| Compound | Symmetry | Case | Method | Remark | Result |
|---|---|---|---|---|---|
| m-O<sub>2</sub>Zr | - | Ag<sub>Zr</sub>, spin-polarized, total moment 0 μB at charge state -1 and 1 μB at charge state -2 | HISS | the host also self-traps holes; such values missed their lab check | emission width at 0 K (hole capture at charge -2) 0.52 eV |
| α-aluminium oxide | R-3c, No. 167 | substitutional Bi impurity at the Al site, net spin 0 μB at charge 0 and 1 μB at charge -1 | HISS | such values missed their lab check | emission width at 0 K (hole capture at charge -1) 0.63 eV |
| monoclinic HfO<sub>2</sub> | - | (v<sub>O</sub>–S<sub>O</sub>) defect complex, on O bonded to 3 Hf at 2.08 Å on average and O bonded to 3 Hf at 2.08 Å on average, magnetization 0 μB per cell at charge +2 and 1 μB per cell at charge +1, not the lowest-energy form at charge +1 | HISS | it has rearranged away from the named sites; the host also self-traps holes; such values missed their lab check | emission width at 0 K (hole capture at charge +1) 0.51 eV |
| 4H-SiC | P63mc | interstitial Ru, net spin 0 μB at charge +2 and 1 μB at charge +1 | HSE06 | such values missed their lab check | emission width at 0 K (hole capture at charge +1) 0.41 eV |
| AlN | - | (v<sub>Al</sub>–Ga<sub>Al</sub>) defect complex, spin-polarized, total moment 2 μB at charge state -1 and 1 μB at charge state -2 | DD-r2SCAN | such values missed their lab check | emission width at 0 K (electron capture at charge -1) 0.56 eV; emission width at 0 K (hole capture at charge -2) 0.52 eV |
| beta-N<sub>4</sub>Si<sub>3</sub> | - | (v<sub>N</sub>–Al<sub>Si</sub>) defect complex, N site in a shell of 3 Si, mean radius 1.74 Å, charge states -1 and -2 with net moments of 1 μB and 0 μB respectively | r²SCAN | the pair isn't bound at some charges; such values missed their lab check | emission width at 0 K (electron capture at charge -1) 0.57 eV; emission width at 0 K (hole capture at charge -2) 0.57 eV |
| Si | - | (S<sub>Si</sub>–In<sub>Si</sub>) defect complex, spin-polarized, total moment 0 μB at charge state +1 and 1 μB at charge state 0 | HISS | such values missed their lab check | emission width at 0 K (electron capture at charge +1) 0.06 eV; emission width at 0 K (hole capture at charge 0) 0.08 eV |
| monoclinic Ga<sub>2</sub>O<sub>3</sub> | - | Ca<sub>Ga</sub>, 6-fold O-coordinated Ga site, mean distance 2.00 Å, total magnetic moment 2 μB for q = +1 and 1 μB for q = 0, metastable configuration for q = 0 | HISS | such values missed their lab check | emission width at 0 K (electron capture at charge +1) 0.59 eV |